{"formula": "α-arsenic selenide", "case": "interstitial Cl", "xc": "r2SCAN+rVV10", "remark": "the guest may have taken a host atom's site; this charge state isn't settled", "r_min(Cl–As), charge state q = +3 [Å]": 2.26}